{"compound": "bare (001) surface of monoclinic HfO2", "system": "Cl atom (bonded to Ta; Cl-Ta 2.33 Å) of intact adsorbed TaCl5, coverage = 0.95/nm2", "method": "HSE06 ΔSCF on r2SCAN+rVV10 geometries", "remark": "its lab check passed, but had no case like this; the surface is metastable, as it has a lower form; at best metastable, as a reacted form is lower", "BE(Cl 2p3/2) relative to E_vac of the surface prior to adsorption (single-line experimental calibration) [eV]": 204.94}
{"compound": "uncovered (111) face of iridium", "system": "Cl atom (bonded to Ge, and to Ir of the surface; one of 3 alike) of intact adsorbed GeCl4, coverage = 0.98/nm2", "method": "PBEsol ΔSCF on r2SCAN+rVV10 geometries", "remark": "its lab check passed, but had no case like this; partly dissociated, with a bond stretched by over 18%; at best metastable, as a reacted form is lower", "BE(Cl 2p3/2) relative to the Fermi edge with single-line experimental calibration [eV]": 197.93}